Calculated properties

Task: estimate the PET-OMAD-S (machine-learned potential) result for hexagonal CaIn2Bi2 [P63/mmc, no. 194].
Answer: VRH shear modulus G 14.71 GPa, Hill-averaged Young's modulus 38.67 GPa, elastic stiffness constant C11 60.95 GPa, elastic stiffness constant C12 23.81 GPa, elastic stiffness constant C13 23.39 GPa and elastic stiffness constant C33 50.68 GPa

Task: estimate the PET-MAD-S 1.6 (machine-learned potential) result for HfZr7Si8 [Cm].
Answer: VRH shear modulus G 89.85 GPa, Hill-averaged Young's modulus 219.0 GPa, largest normal-mode wavenumber at the simulation cell's Brillouin-zone center 401.6 1/cm, ΔH_mix relative to HfSi (Pnma) and ZrSi (Pnma) 1.440 meV atom⁻¹, Poisson's ratio (Voigt–Reuss–Hill average) 0.219 and vL (polycrystal) 6.375 km/s

Q: What does MACE-MPA-0 (machine-learned potential) give for CsLi3Ta3NbS12 [R-3]?
A: The VRH shear modulus G is 32.99 GPa, the Hill-averaged Young's modulus is 83.95 GPa, the largest normal-mode wavenumber at the simulation cell's Brillouin-zone center is 395.3 1/cm, the Poisson's ratio (Voigt–Reuss–Hill average) is 0.272, the vL (polycrystal) is 4.716 km/s and the speed of sound (shear waves, polycrystal) is 2.638 km/s.

Q: What does PET-OMat-S (machine-learned potential) give for monoclinic Ba3CaZn4Sn4 [C2/m, no. 12]?
A: The VRH shear modulus G is 22.26 GPa, the Hill-averaged Young's modulus is 54.81 GPa, the largest normal-mode wavenumber at the simulation cell's Brillouin-zone center is 175.8 1/cm, the Poisson's ratio (Voigt–Reuss–Hill average) is 0.231, the vL (polycrystal) is 3.449 km/s and the speed of sound (shear waves, polycrystal) is 2.040 km/s.

Q: What does DFT (PBEsol) give for tetragonal Ba8AgAs5 [I-4, no. 82]?
A: The VRH shear modulus G is 17.93 GPa, the Hill-averaged Young's modulus is 44.92 GPa, the elastic stiffness constant C11 is 63.30 GPa and the elastic stiffness constant C12 is 12.81 GPa.

Task: estimate the MACE-MPA-0 (machine-learned potential) result for monoclinic PdAu2Sn4 [C2/m, no. 12].
Answer: VRH shear modulus G 14.54 GPa, Hill-averaged Young's modulus 40.45 GPa, Poisson's ratio (Voigt–Reuss–Hill average) 0.391, vL (polycrystal) 2.898 km/s, speed of sound (shear waves, polycrystal) 1.225 km/s and θD^el 143.2 K

Task: estimate the PET-OMat-S (machine-learned potential) result for rhombohedral ordered In0.5Al0.5Se [R3m, no. 160].
Answer: VRH shear modulus G 23.41 GPa, Hill-averaged Young's modulus 59.97 GPa, elastic stiffness constant C11 82.25 GPa, elastic stiffness constant C12 30.73 GPa, elastic stiffness constant C13 25.42 GPa and elastic stiffness constant C33 82.42 GPa

Q: What does PET-OMat-S (machine-learned potential) give for orthorhombic YScS3 [Cmcm, no. 63]?
A: The VRH shear modulus G is 36.37 GPa, the Hill-averaged Young's modulus is 94.94 GPa, the largest normal-mode wavenumber at the simulation cell's Brillouin-zone center is 346.5 1/cm, the Poisson's ratio (Voigt–Reuss–Hill average) is 0.305, the vL (polycrystal) is 5.937 km/s and the speed of sound (shear waves, polycrystal) is 3.144 km/s.